{"formula": "clean Si(100) (p(2×2), buckled dimers)", "case": "one impact of a neutral 25 eV N atom, incidence ⊥ surface, top-layer Si 1.79 Å off the incident axis, another Si 0.84 Å off it at depth 1.4 Å, slab T = 0 K, depth from the top host atom (+ below, − above)", "xc": "r²SCAN molecular dynamics", "remark": "one trajectory, not a mean", "net potential-energy increase ΔE_p after 0.5 fs [eV]": -0.05, "net potential-energy increase ΔE_p after 3.9 fs [eV]": -0.15, "net potential-energy increase ΔE_p after 7.3 fs [eV]": -0.50, "net potential-energy increase ΔE_p after 10.6 fs [eV]": -1.33, "net potential-energy increase ΔE_p after 13.9 fs [eV]": -2.98, "net potential-energy increase ΔE_p after 17.1 fs [eV]": -2.66}
{"formula": "the reaction Ni(Me-amd)2(g) → Ni(s) + 2 CH3CHNCH3(g) + 2 HCN(g) + H2(g)", "case": "Me-amd: N,N'-dimethylacetamidinate", "xc": "r²SCAN+rVV10//rev-vdW-DF2", "remark": "this method missed its lab check, putting depositions too far uphill", "ΔE_elec of reaction [eV]": 3.29, "Gibbs free energy change at 200 °C for gaseous reactants and products each at 1 bar [eV]": -0.03, "Gibbs free energy change at 300 °C for gaseous reactants and products each at 1 bar [eV]": -0.63, "Gibbs free energy change at 400 °C for gaseous reactants and products each at 1 bar [eV]": -1.22}